Computed values

According to HSE06, a pair made of a Si substitutional on Al and a Li substitutional on Al in 2H-aluminum nitride (charge 0, spin 1/2, about C1 symmetry, nucleus: Al with 4 N at 1.87 to 1.91 Å, 1.89 Å from the atom with the most spin, the higher in isotropic coupling's size of 2 such) has a ²⁷Al C$_Q$ of 5.09 MHz, an asymmetry parameter η of 0.48, a spin-up minus spin-down electron count in the atom's Voronoi cell of -0.003 electrons, a s-orbital spin population in the atom's PAW sphere of -0.003 electrons, a p contribution to the site's PAW-sphere spin magnetisation of -0.005 electrons and an atomic d spin population ρ$_d$ (PAW sphere) of 0.003 electrons.